Relaxed structures from a DFT study of these cases:
- an N vacancy with added H and F near the interface of Al2O3 on GaN(0001)
- an N vacancy near the interface of Al2O3 on GaN(0001)

They can include metastable forms and reference structures, such as a clean host or a free molecule. Learned potentials proposed many of the starting structures, and made any amorphous part.

A periodic cell (Al52FGa75H5N74O79, charge -3), relaxed in HSE06:
286
Lattice="11.4785 0 0 -0.4415 11.47 0 -0.3313 -0.3754 23.6772" pbc="T T T"
N 2.533 3.992 0.046
N 7.861 5.478 0.036
N 0.818 10.078 0.05
N 8.746 2.451 0.121
N 10.958 4.772 0.106
N 6.97 8.549 0.087
N 6.546 0.163 0.203
N 0.34 1.676 0.176
N 4.752 6.261 0.154
N 1.687 7.053 0.241
N 3.917 9.353 0.159
N 9.14 10.875 0.182
N 10.043 7.814 0.298
Ga 5.168 1.47 0.665
Ga 2.164 2.184 0.68
Ga 7.356 3.727 0.679
Ga 4.311 4.461 0.731
Ga 6.565 6.756 0.739
Ga 2.56 10.616 0.738
Ga 8.316 0.707 0.815
Ga 10.484 3.002 0.766
Ga 1.231 5.228 0.779
Ga 9.58 5.989 0.794
Ga 3.484 7.567 0.802
Ga 0.341 8.345 0.827
Ga 8.682 9.087 0.84
Ga 5.686 9.813 0.789
Ga 10.945 11.318 0.752
N 5.189 1.44 2.649
N 2.114 2.198 2.65
N 8.295 0.685 2.747
N 10.505 2.97 2.711
N 7.394 3.727 2.668
N 4.307 4.484 2.687
N 1.229 5.258 2.719
N 9.613 6.008 2.741
N 6.539 6.787 2.699
N 3.443 7.561 2.732
N 5.66 9.852 2.726
N 2.544 10.621 2.691
N 10.949 11.366 2.702
N 0.355 8.324 2.752
N 8.726 9.09 2.771
Ga 6.515 0.181 3.35
Ga 3.432 0.935 3.334
Ga 0.354 1.687 3.344
Ga 5.637 3.216 3.331
Ga 4.773 6.268 3.336
Ga 3.879 9.359 3.349
Ga 8.726 2.48 3.36
Ga 2.549 3.975 3.353
Ga 10.945 4.749 3.386
Ga 7.841 5.499 3.358
Ga 1.676 7.04 3.382
Ga 10.059 7.801 3.383
Ga 6.964 8.565 3.389
Ga 0.793 10.105 3.389
Ga 9.181 10.876 3.385
N 6.52 0.189 5.293
N 3.418 0.942 5.282
N 0.343 1.687 5.295
N 8.732 2.476 5.31
N 5.636 3.232 5.283
N 2.537 3.988 5.299
N 10.938 4.753 5.326
N 7.845 5.518 5.303
N 4.774 6.282 5.272
N 1.674 7.044 5.308
N 10.067 7.805 5.326
N 6.973 8.585 5.324
N 3.875 9.375 5.278
N 0.781 10.096 5.325
N 9.185 10.877 5.324
Ga 5.179 1.455 5.938
Ga 4.304 4.512 5.937
Ga 3.45 7.574 5.918
Ga 5.639 9.87 5.945
Ga 11.393 -0.094 5.992
Ga 8.295 0.683 5.951
Ga 2.097 2.21 5.971
Ga 10.507 2.966 5.972
Ga 7.397 3.745 5.963
Ga 1.224 5.279 6.003
Ga 9.607 6.027 5.978
Ga 6.527 6.797 5.96
Ga 0.36 8.3 6.019
Ga 8.752 9.086 5.98
Ga 2.541 10.626 5.961
N 3.501 7.61 7.806
N -0.08 -0.105 7.935
N 8.301 0.68 7.889
N 5.157 1.471 7.874
N 2.079 2.21 7.918
N 10.499 2.949 7.918
N 7.387 3.753 7.911
N 4.289 4.537 7.872
N 1.194 5.278 7.928
N 9.587 6.027 7.916
N 6.55 6.823 7.896
N 0.362 8.28 7.949
N 8.768 9.092 7.919
N 5.654 9.905 7.875
N 2.523 10.631 7.894
Ga 6.513 0.23 8.513
Ga 8.72 2.465 8.54
Ga 5.592 3.259 8.524
Ga 4.76 6.339 8.514
Ga 6.981 8.627 8.527
Ga 3.872 9.372 8.513
Ga 3.398 0.931 8.566
Ga 0.33 1.665 8.614
Ga 2.518 4.019 8.559
Ga 10.899 4.757 8.579
Ga 7.834 5.544 8.599
Ga 10.082 7.787 8.623
Ga 0.785 10.042 8.626
Ga 9.191 10.876 8.585
Ga 1.8 7.067 8.789
N 6.495 0.325 10.437
N 4.786 6.382 10.431
N 3.91 9.493 10.432
N 3.353 0.94 10.512
N 8.676 2.458 10.467
N 5.546 3.286 10.453
N 2.472 4.035 10.488
N 10.729 4.687 10.517
N 6.969 8.71 10.46
N 9.196 10.893 10.532
N 0.299 1.618 10.606
N 7.757 5.548 10.573
N 9.981 7.76 10.568
N 0.769 9.951 10.561
Ga 5.64 10.019 10.996
Ga 5.105 1.522 11.118
Ga 2.07 2.255 11.123
Ga 10.416 2.908 11.124
Ga 7.323 3.725 11.066
Ga 4.264 4.637 11.101
Ga 1.028 5.421 11.058
Ga 6.481 6.925 11.129
Ga 3.435 7.694 11.068
Ga 8.755 9.121 11.141
Ga 8.262 0.689 11.169
Ga 2.49 10.581 11.186
Ga 9.496 6.018 11.302
Ga 0.387 7.926 11.345
Ga -0.5 11.221 11.27
H 2.033 8.126 11.861
F 2.839 5.856 12.224
H 8.286 0.618 12.709
O 5.424 10.288 12.829
O 7.291 3.294 12.881
O 4.883 4.738 12.944
O 0.68 4.854 12.86
O 6.664 7.534 12.89
O 4.186 7.694 12.943
O 4.843 1.734 12.973
O 1.852 2.36 13.002
O 9.018 9.054 13.011
O 10.328 2.845 13.105
O -0.249 10.765 13.118
O 2.547 10.866 13.071
O 9.013 6.17 13.245
O -0.042 7.839 13.394
Al 5.585 3.238 13.743
Al 0.479 3.359 13.713
Al 3.883 6.119 13.692
Al 5.406 8.721 13.679
Al 8.186 7.707 13.761
Al 8.69 2.908 13.92
Al 0.657 6.3 13.878
Al 4.165 11.198 13.863
Al 10.578 9.31 14.071
Al 1.158 11.097 14.332
Al 2.815 2.34 14.504
O 2.279 6.208 14.591
O 8.669 1.355 14.813
O 4.356 9.58 14.913
O 4.103 3.457 14.966
O -0.393 5.395 15.006
Al 9.3 5.781 15.048
O 5.568 0.543 15.095
O 6.816 8.515 15.055
O 3.102 0.707 15.194
O 0.46 0.767 15.236
O 8.87 4.075 15.194
O 6.63 2.968 15.257
O 1.344 3.111 15.293
O 9.27 7.68 15.35
O 0.691 9.607 15.263
O 9.433 10.274 15.284
Al 10.177 0.531 15.397
O 4.594 6.392 15.377
Al 7.064 1.189 15.647
O 7.397 5.946 15.873
Al 6.09 7.081 16.004
Al 7.965 9.578 16.023
Al 7.4 4.196 16.339
Al 2.712 6.545 16.26
Al 4.554 0.892 16.539
O 7.256 11.093 16.526
Al 0.669 2.07 16.65
Al 4.141 9.274 16.584
Al 4.298 4.004 16.652
Al -0.043 5.301 16.718
O 2.746 8.262 16.72
O 10.373 1.605 16.805
O 0.918 6.77 16.825
Al 0.978 8.728 16.785
O 9.753 5.87 17.084
O 6.212 1.45 17.298
O 3.856 2.397 17.291
Al 9.448 7.642 17.265
O 5.318 8.047 17.315
O 5.861 4.468 17.406
O 3.128 5.188 17.381
O 0.207 3.74 17.523
O 10.768 8.802 17.466
O 4.036 10.794 17.494
O 8.025 8.706 17.587
O 8.492 3.806 17.794
Al 9.489 2.424 18.04
Al 7.173 0.285 18.079
O 1.605 1.453 18.109
O 1.516 9.751 18.437
O 8.547 1.088 18.743
Al 9.053 5.309 18.766
Al 3.329 2.312 18.97
Al 5.044 7.635 19.025
Al 10.527 9.511 19.045
Al 1.683 -0.039 19.108
O 9.594 7.118 19.129
O 6.057 10.551 19.15
O -0.059 -0.268 19.201
Al 5.858 4.594 19.212
Al 2.878 5.33 19.311
Al 0.338 3.493 19.367
O 2.174 3.66 19.428
O 4.599 5.971 19.376
O 3.755 8.789 19.437
Al 7.406 9.326 19.402
Al 4.223 10.599 19.374
O 10.554 2.252 19.456
O 10.698 4.937 19.541
O 1.611 6.63 19.466
O 3.46 0.559 19.574
Al 1.937 8.431 19.646
O 8.941 10.149 19.578
Al 9.935 0.532 19.715
O 4.832 3.211 19.713
O 7.508 5.117 19.735
O 6.529 7.899 19.848
Al -0.252 6.68 19.87
O 0.101 8.513 20.095
O 1.189 11.131 21.111
O 0.537 3.584 21.314
O 3.031 5.15 21.3
O 4.031 10.605 21.312
O 9.376 0.66 21.427
O 6.75 2.069 21.366
O 7.317 9.629 21.415
O 3.41 2.246 21.549
O 5.787 4.756 21.541
O 2.055 8.616 21.467
Al 5.249 2.916 21.567
O 8.967 3.837 21.592
O 10.811 6.319 21.606
Al 3.185 0.422 21.665
Al 7.593 5.097 21.66
O 8.04 6.868 21.726
O 4.844 7.622 21.7
Al 2.248 3.629 21.815
Al 6.657 8.049 21.776
O 10.103 9.232 21.831
Al 0.503 9.565 21.794
Al 8.363 2.121 21.921
Al 10.616 4.507 21.888
Al 4.468 5.887 21.973
Al 3.688 8.98 21.979
Al 8.755 10.417 21.987
Al 9.629 7.517 22.152
H -0.028 1.298 22.835
H 6.244 -0.238 22.86
H 1.349 6.703 22.901
N 3.105 0.494 23.639
N 5.264 2.852 23.646

A periodic cell (Al52FGa75H5N74O79, charge +2, net moment 1 μB), relaxed in HSE06:
286
Lattice="11.4785 0 0 -0.4415 11.47 0 -0.3313 -0.3754 23.6772" pbc="T T T"
N 7.852 5.49 0.039
N 0.791 10.079 0.041
N 8.732 2.448 0.115
N 2.521 3.999 0.084
N 10.947 4.778 0.131
N 6.533 0.163 0.239
N 0.331 1.678 0.194
N 4.742 6.26 0.17
N 6.953 8.547 0.155
N 3.898 9.354 0.197
N 1.677 7.054 0.259
N 10.039 7.826 0.294
N 9.153 10.88 0.29
Ga 5.156 1.476 0.672
Ga 2.151 2.185 0.698
Ga 7.349 3.73 0.672
Ga 4.309 4.462 0.748
Ga 2.539 10.62 0.745
Ga 10.468 2.997 0.767
Ga 1.218 5.235 0.803
Ga 9.566 5.997 0.799
Ga 6.55 6.743 0.772
Ga 3.473 7.562 0.823
Ga 0.335 8.349 0.834
Ga 5.663 9.82 0.832
Ga 10.962 11.329 0.8
Ga 8.294 0.722 0.852
Ga 8.677 9.076 0.884
N 5.178 1.434 2.665
N 2.105 2.187 2.669
N 10.492 2.958 2.718
N 7.387 3.721 2.675
N 4.304 4.482 2.71
N 1.219 5.25 2.747
N 9.599 6.008 2.749
N 6.522 6.778 2.734
N 2.533 10.612 2.711
N 10.947 11.363 2.743
N 8.28 0.68 2.781
N 3.43 7.552 2.761
N 0.345 8.321 2.772
N 8.713 9.081 2.808
N 5.64 9.844 2.769
Ga 3.426 0.925 3.335
Ga 0.345 1.686 3.349
Ga 5.634 3.206 3.326
Ga 2.547 3.96 3.339
Ga 6.5 0.176 3.362
Ga 8.716 2.474 3.361
Ga 10.924 4.736 3.365
Ga 7.83 5.489 3.355
Ga 4.757 6.262 3.351
Ga 1.664 7.033 3.382
Ga 10.047 7.793 3.38
Ga 6.95 8.557 3.402
Ga 3.861 9.347 3.366
Ga 0.788 10.103 3.396
Ga 9.172 10.872 3.393
N 6.507 0.168 5.317
N 3.416 0.918 5.303
N 0.338 1.677 5.313
N 8.725 2.457 5.323
N 5.634 3.212 5.295
N 2.543 3.957 5.3
N 10.914 4.729 5.321
N 7.835 5.505 5.316
N 4.751 6.276 5.315
N 1.653 7.022 5.342
N 10.05 7.794 5.338
N 3.855 9.341 5.327
N 0.776 10.091 5.347
N 9.177 10.865 5.347
N 6.959 8.573 5.352
Ga 8.281 0.667 5.943
Ga 5.177 1.436 5.935
Ga 7.396 3.725 5.941
Ga 4.308 4.486 5.912
Ga 1.206 5.217 5.91
Ga 9.597 6.013 5.95
Ga 6.521 6.783 5.947
Ga 3.425 7.551 5.928
Ga 5.627 9.855 5.941
Ga 2.095 2.182 5.953
Ga 10.493 2.942 5.957
Ga 0.329 8.307 5.958
Ga 8.737 9.078 5.97
Ga 2.535 10.615 5.964
Ga 10.94 11.372 5.981
N 8.287 0.654 7.902
N 5.165 1.441 7.895
N 2.086 2.179 7.925
N 10.499 2.925 7.928
N 7.399 3.731 7.904
N 4.303 4.505 7.874
N 1.184 5.175 7.877
N 9.593 6.017 7.914
N 6.525 6.805 7.907
N 3.406 7.553 7.909
N 0.339 8.285 7.938
N 8.759 9.074 7.936
N 5.619 9.864 7.897
N 2.52 10.613 7.929
N -0.078 -0.115 7.95
Ga 1.64 6.957 8.428
Ga 6.509 0.185 8.514
Ga 8.72 2.437 8.52
Ga 5.623 3.226 8.49
Ga 2.562 3.955 8.503
Ga 10.874 4.722 8.531
Ga 7.831 5.518 8.544
Ga 4.756 6.29 8.481
Ga 6.966 8.611 8.505
Ga 3.853 9.354 8.512
Ga 3.41 0.922 8.558
Ga 0.339 1.657 8.605
Ga 10.062 7.775 8.586
Ga 0.78 10.057 8.594
Ga 9.186 10.87 8.561
N 5.608 3.261 10.44
N 4.779 6.331 10.434
N 6.503 0.256 10.463
N 3.389 0.946 10.532
N 8.722 2.459 10.463
N 2.591 3.989 10.484
N 10.831 4.738 10.517
N 7.808 5.531 10.522
N 6.968 8.681 10.453
N 3.862 9.425 10.469
N 9.213 10.892 10.52
N 0.34 1.65 10.625
N 10.073 7.757 10.565
N 0.79 10.023 10.579
Ga 1.164 5.156 10.929
Ga 7.38 3.717 11.046
Ga 5.165 1.505 11.081
Ga 10.447 2.922 11.131
Ga 4.358 4.563 11.068
Ga 6.551 6.877 11.076
Ga 8.741 9.131 11.095
Ga 5.649 9.975 11.082
Ga 8.281 0.684 11.157
Ga 2.107 2.225 11.207
Ga 3.72 7.704 11.158
Ga 2.521 10.637 11.187
Ga -0.089 -0.16 11.285
Ga 9.524 6.015 11.282
F 1.816 7.281 11.298
Ga 0.159 8.432 11.437
H 8.301 0.63 12.698
O 1.037 5.075 12.773
O 6.622 7.445 12.837
O 7.284 3.339 12.867
O 4.748 4.726 12.926
O 3.971 7.584 12.946
O 9.085 8.988 12.922
O 5.283 10.107 12.908
O 4.943 1.668 12.965
O 1.859 2.525 13.055
O 10.374 3.008 13.062
O 9.037 6.146 13.135
O -0.239 10.688 13.078
O 2.549 10.878 13.06
O 0.178 7.89 13.249
Al 4.62 -0.07 13.742
Al 8.179 7.692 13.689
Al 5.607 3.227 13.756
Al 0.466 3.636 13.775
Al 5.382 8.472 13.803
Al 8.703 2.89 13.882
Al 4.094 6.089 13.919
Al 0.83 6.382 13.939
Al 10.547 9.225 14.127
Al 1.134 11.152 14.289
Al 2.751 2.452 14.61
O 8.669 1.322 14.749
O 2.458 6.215 14.703
H 3.265 9.033 14.656
O -0.296 5.219 14.799
Al 9.323 5.737 14.926
O 6.942 8.693 14.875
O 4.133 3.533 14.99
O 4.089 9.414 14.991
O 5.605 0.376 15.114
O 3.129 0.779 15.124
O 5.107 6.907 15.069
O 9.602 7.647 15.1
O 0.442 0.798 15.173
O 6.66 2.944 15.228
O 8.953 4.021 15.162
O 0.749 9.647 15.237
O 9.456 10.264 15.237
Al 10.16 0.52 15.379
O 1.295 3.183 15.373
Al 7.072 1.161 15.648
O 7.52 5.952 15.652
Al 7.979 9.662 15.981
Al 6.516 7.339 16.144
Al 7.461 4.22 16.292
Al 4.549 0.843 16.536
Al 2.434 6.476 16.476
Al -0.154 5.057 16.616
O 7.315 11.122 16.618
Al 0.603 1.985 16.672
Al 4.361 3.941 16.731
O 10.327 1.454 16.844
O 0.75 6.507 16.802
O 2.582 8.209 16.809
Al 4.055 9.164 16.792
O 9.736 5.821 16.924
Al 0.963 9.085 16.895
Al 9.606 7.597 17.05
O 7.96 8.27 17.081
O 6.177 1.452 17.247
O 3.813 2.351 17.28
O 5.929 4.508 17.365
O 3.233 5.199 17.37
O 5.338 8.07 17.365
O 10.753 8.9 17.424
O -0.017 3.562 17.52
O 3.986 10.773 17.489
O 8.517 3.824 17.761
Al 9.58 2.474 18.049
Al 7.172 0.388 18.135
O 1.518 1.377 18.1
O 1.546 9.841 18.459
Al 9.057 5.352 18.7
O 8.516 1.216 18.796
Al 3.306 2.323 18.985
O 9.687 7.2 18.971
Al 5.074 7.675 19.091
Al 10.279 9.329 19.114
Al 1.541 -0.026 19.204
Al 5.89 4.633 19.208
O 2.134 3.68 19.331
O 5.916 10.8 19.276
O -0.625 11.031 19.303
Al 0.314 3.491 19.407
O 10.704 4.966 19.436
Al 2.924 5.319 19.378
O 4.64 6.006 19.393
O 1.663 6.642 19.424
O 3.739 8.821 19.373
O 8.685 10.127 19.356
Al 4.103 10.664 19.406
O 10.594 2.201 19.511
O 3.389 0.602 19.603
Al 1.932 8.442 19.649
Al 9.88 0.516 19.704
O 4.802 3.271 19.665
O 7.533 5.198 19.701
Al -0.211 6.666 19.818
O 6.501 8.1 19.946
Al 7.124 9.687 19.884
O 0.101 8.494 20.065
O 1.58 -0.294 21.132
O 6.728 2.095 21.342
O 0.541 3.652 21.31
O 3.043 5.136 21.294
O 3.964 10.609 21.327
O 9.326 0.628 21.425
O 3.394 2.285 21.544
O 5.797 4.774 21.519
O 2.034 8.642 21.459
Al 5.236 2.94 21.566
O 8.961 3.854 21.585
O 10.768 6.316 21.552
O 7.25 9.75 21.647
Al 3.151 0.454 21.687
Al 7.598 5.125 21.657
O 8.014 6.915 21.728
O 4.817 7.64 21.726
O 10.031 9.259 21.741
Al 0.473 9.589 21.774
Al 8.339 2.132 21.907
Al 2.235 3.647 21.877
Al 10.6 4.52 21.932
Al 6.628 8.064 21.899
Al 4.472 5.892 21.99
Al 3.65 8.995 22.028
Al 9.62 7.524 22.148
Al 8.77 10.473 22.151
H 6.241 -0.246 22.897
H -0.026 1.278 22.852
H 1.342 6.704 22.919
N 5.254 2.859 23.649
N 3.088 0.504 23.653

A periodic cell (Al52FGa75H5N74O79, charge -4, net moment 1 μB), relaxed in HSE06:
286
Lattice="11.4785 0 0 -0.4415 11.47 0 -0.3313 -0.3754 23.6772" pbc="T T T"
N 2.527 3.978 0.022
N 7.858 5.477 0.033
N 0.814 10.067 0.034
N 8.742 2.45 0.119
N 10.946 4.775 0.136
N 6.967 8.543 0.077
N 6.543 0.158 0.19
N 0.334 1.673 0.164
N 4.751 6.252 0.153
N 1.685 7.043 0.232
N 3.917 9.344 0.159
N 9.133 10.868 0.164
N 10.036 7.81 0.293
Ga 5.163 1.463 0.656
Ga 2.163 2.174 0.663
Ga 7.353 3.725 0.678
Ga 4.301 4.45 0.717
Ga 6.562 6.755 0.736
Ga 2.555 10.605 0.73
Ga 10.94 11.314 0.733
Ga 8.313 0.703 0.803
Ga 10.48 2.995 0.769
Ga 1.236 5.216 0.773
Ga 9.569 5.992 0.806
Ga 3.482 7.558 0.796
Ga 0.338 8.338 0.816
Ga 8.676 9.086 0.831
Ga 5.688 9.809 0.781
N 5.191 1.444 2.641
N 2.115 2.2 2.639
N 8.297 0.69 2.737
N 10.504 2.973 2.713
N 7.396 3.733 2.668
N 4.307 4.486 2.678
N 1.232 5.258 2.716
N 9.612 6.015 2.748
N 6.542 6.791 2.698
N 3.444 7.561 2.727
N 0.358 8.327 2.744
N 5.665 9.856 2.72
N 2.545 10.624 2.685
N 10.949 11.371 2.689
N 8.729 9.094 2.764
Ga 6.518 0.188 3.337
Ga 3.434 0.941 3.321
Ga 0.357 1.692 3.334
Ga 5.639 3.221 3.323
Ga 2.553 3.974 3.343
Ga 4.776 6.267 3.323
Ga 3.882 9.363 3.33
Ga 8.727 2.484 3.355
Ga 10.946 4.752 3.38
Ga 7.843 5.504 3.361
Ga 1.677 7.041 3.372
Ga 10.062 7.808 3.376
Ga 6.969 8.569 3.381
Ga 0.793 10.112 3.373
Ga 9.184 10.882 3.371
N 6.529 0.203 5.284
N 3.428 0.958 5.276
N 0.352 1.706 5.293
N 8.739 2.487 5.31
N 5.646 3.247 5.283
N 2.55 3.996 5.297
N 10.941 4.764 5.327
N 7.859 5.531 5.311
N 4.784 6.288 5.265
N 1.679 7.048 5.307
N 10.081 7.817 5.324
N 6.987 8.594 5.323
N 3.884 9.383 5.263
N 0.787 10.113 5.315
N 9.192 10.889 5.314
Ga 8.303 0.694 5.94
Ga 5.191 1.47 5.927
Ga 4.314 4.523 5.933
Ga 3.463 7.582 5.886
Ga 5.65 9.883 5.916
Ga 2.553 10.642 5.933
Ga -0.082 -0.072 5.973
Ga 2.105 2.222 5.966
Ga 10.51 2.978 5.97
Ga 7.407 3.758 5.959
Ga 1.229 5.274 5.98
Ga 9.619 6.045 5.982
Ga 6.535 6.806 5.953
Ga 0.37 8.321 5.996
Ga 8.772 9.1 5.97
N 3.512 7.623 7.775
N 5.667 9.919 7.847
N -0.076 -0.064 7.917
N 8.312 0.697 7.884
N 5.176 1.496 7.87
N 2.09 2.234 7.928
N 10.502 2.974 7.927
N 7.403 3.78 7.914
N 4.3 4.557 7.882
N 1.203 5.266 7.924
N 9.61 6.062 7.935
N 6.555 6.841 7.895
N 0.396 8.318 7.936
N 8.811 9.11 7.914
N 2.545 10.659 7.867
Ga 6.525 0.237 8.493
Ga 3.418 0.953 8.546
Ga 8.721 2.479 8.539
Ga 5.614 3.282 8.521
Ga 4.767 6.361 8.52
Ga 7.012 8.654 8.481
Ga 3.891 9.395 8.473
Ga 0.337 1.697 8.618
Ga 2.549 4.025 8.567
Ga 10.896 4.773 8.585
Ga 7.848 5.573 8.596
Ga 1.788 7.053 8.649
Ga 10.133 7.819 8.646
Ga 0.801 10.108 8.589
Ga 9.206 10.902 8.578
N 6.494 0.295 10.414
N 7.029 8.746 10.393
N 3.884 9.453 10.408
N 3.399 0.966 10.491
N 8.66 2.468 10.473
N 5.575 3.318 10.457
N 2.556 3.996 10.543
N 10.725 4.7 10.548
N 4.716 6.438 10.455
N 0.783 10.186 10.509
N 9.209 10.928 10.53
N 0.302 1.699 10.624
N 7.774 5.605 10.573
N 10.159 7.816 10.604
Ga 3.006 7.681 10.762
Ga 5.632 9.973 10.97
Ga 5.152 1.527 11.082
Ga 10.378 2.924 11.148
Ga 7.344 3.771 11.075
Ga 4.324 4.669 11.126
Ga 1.071 5.106 11.064
Ga 6.461 6.997 11.069
Ga 8.82 9.135 11.127
Ga 8.244 0.685 11.162
Ga 2.108 2.208 11.166
H 0.937 6.633 11.242
Ga 2.537 10.634 11.165
Ga -0.075 -0.145 11.282
Ga 9.523 6.107 11.317
Ga 0.591 8.362 11.464
F 3.073 6.484 12.497
H 8.245 0.61 12.703
O 6.664 7.721 12.759
O 5.344 10.253 12.786
O 4.898 1.633 12.929
O 7.26 3.316 12.881
O 0.84 4.837 12.914
O 1.827 2.319 13.038
O 4.743 4.63 13
O 9.086 9.068 12.987
O 2.534 10.893 13.042
O 10.305 2.908 13.122
O -0.221 10.724 13.102
O 8.969 6.239 13.225
O 0.032 7.831 13.393
Al 0.464 3.351 13.75
Al 4.595 -0.204 13.837
Al 5.55 3.129 13.775
Al 8.138 7.806 13.757
Al 5.546 8.844 13.835
Al 0.691 6.293 13.925
Al 8.64 2.941 13.955
Al 3.872 5.904 13.989
Al 10.583 9.287 14.099
O 4.844 7.326 14.333
Al 1.163 11.078 14.334
Al 2.741 2.276 14.573
O 8.678 1.365 14.796
O 2.236 6.115 14.756
O 4.302 9.713 14.9
O 4.12 3.237 14.989
O -0.425 5.402 14.999
Al 9.252 5.828 15.007
O 6.966 8.714 14.96
O 5.578 0.59 15.086
O 3.073 0.644 15.199
O 0.449 0.777 15.21
O 6.683 2.963 15.247
O 8.865 4.12 15.206
O 1.313 3.111 15.331
O 9.301 7.686 15.341
O 0.695 9.59 15.275
O 9.468 10.284 15.291
Al 10.169 0.537 15.396
Al 7.075 1.2 15.672
O 7.257 5.947 15.744
O 4.401 5.631 15.799
Al 5.754 6.846 15.797
Al 7.992 9.637 16.05
Al 7.38 4.223 16.353
Al 4.55 0.887 16.543
Al 2.576 6.374 16.468
Al 4.073 9.232 16.53
O 7.312 11.161 16.557
Al 0.639 2.049 16.681
Al 4.283 4.035 16.665
Al -0.158 5.262 16.741
O 2.708 8.154 16.704
O 10.355 1.57 16.825
Al 0.962 8.718 16.814
O 0.814 6.717 16.938
O 9.648 5.882 17.072
O 5.253 7.943 17.166
O 6.189 1.442 17.312
O 3.837 2.384 17.309
Al 9.425 7.661 17.258
O 0.14 3.701 17.543
O 5.898 4.365 17.479
O 10.751 8.817 17.47
O 4.02 10.753 17.468
O 2.938 5.025 17.6
O 8.036 8.757 17.605
O 8.503 3.805 17.796
Al 7.172 0.312 18.108
O 1.586 1.413 18.093
Al 9.498 2.429 18.059
O 1.53 9.719 18.42
O 8.538 1.109 18.782
Al 9.027 5.318 18.775
Al 5.047 7.588 18.92
Al 3.325 2.288 18.983
Al 1.672 -0.069 19.099
O 9.597 7.141 19.128
Al 10.484 9.477 19.069
O 6.045 10.548 19.131
O -0.072 -0.303 19.2
Al 5.852 4.564 19.249
Al 4.21 10.562 19.34
Al 0.304 3.489 19.41
Al 2.861 5.271 19.41
O 4.595 5.949 19.375
O 3.766 8.746 19.381
Al 7.388 9.326 19.39
O 10.557 2.23 19.479
O 10.688 4.951 19.501
O 1.611 6.605 19.53
O 3.451 0.529 19.559
O 2.134 3.56 19.579
Al 1.951 8.402 19.647
O 8.918 10.155 19.614
Al 9.934 0.52 19.726
O 4.802 3.195 19.747
O 7.508 5.112 19.752
O 6.501 7.894 19.796
Al -0.249 6.672 19.868
O 0.109 8.506 20.093
O 1.186 11.112 21.095
O 0.481 3.593 21.35
O 3.035 5.125 21.319
O 4.029 10.573 21.286
O 9.371 0.654 21.435
O 6.747 2.058 21.362
O 7.289 9.617 21.401
O 5.786 4.741 21.535
O 2.066 8.608 21.459
O 3.415 2.203 21.571
Al 5.238 2.889 21.583
O 8.959 3.833 21.599
O 10.786 6.307 21.6
Al 3.187 0.391 21.654
Al 7.587 5.092 21.666
O 8.024 6.868 21.711
O 4.841 7.607 21.701
Al 2.226 3.584 21.769
Al 6.638 8.038 21.756
O 10.092 9.217 21.815
Al 0.501 9.549 21.78
Al 8.359 2.113 21.92
Al 10.589 4.512 21.941
Al 4.474 5.875 21.975
Al 3.694 8.964 21.984
Al 8.738 10.402 21.964
Al 9.612 7.51 22.148
H 6.243 -0.244 22.847
H -0.041 1.302 22.823
H 1.351 6.691 22.892
N 3.103 0.474 23.63
N 5.263 2.845 23.64
